Calculations on a Cl atom (in Cl4Ta; bonded to Ta) of the adsorbed product of the step TaCl5 → TaCl4* + Cl* on adsorbate-free Cu(111) (surface coverage 1.14 nm⁻²) with r2SCAN+rVV10 (remark: the product may have lower forms) yield a chlorine–tantalum bond length of 2.29 Å and a vertical distance above the highest heavy atom of the adsorbate-free surface of 3.3 Å.
Calculations on a Cl atom (bonded to Ta) of intact adsorbed TaCl5 on bare, unpassivated (100) MgO (surface coverage 0.71 nm⁻²) with r2SCAN+rVV10 (remark: a bond of the surface opens) yield a chlorine–tantalum bond length of 2.34 Å and a vertical distance above the highest heavy atom of the adsorbate-free surface of 5.0 Å.